Calculated properties

With B3LYP-D4/C-PCM, we obtain for the intermediate of HO$_2$⁻-mediated oxidation of the Si–Si bond of SiH$_2$(SiH$_3$)–SiH$_3$, a cluster model of silicon, in water (6 further explicit waters, etchant at 1 mol/L, multistep oxidation; at this point: with the bond whole) a length of the Si–Si bond to the leaving group of 2.367 angstrom.
With B3LYP-D4/C-PCM, we obtain for the second transition state in the aqueous cleavage of the Si-Si bond of SiH3-SiH3 (a cluster model of silicon) by HF (4 further explicit waters, etchant at 1 mol/L, associative path; at this point: Si-Si breaks and H transfer) (remark: a structure keeps a stray imaginary mode) a length of the Si–Si bond to the leaving group of 3.275 angstrom and an imaginary frequency (absolute value) of 304 cm⁻¹.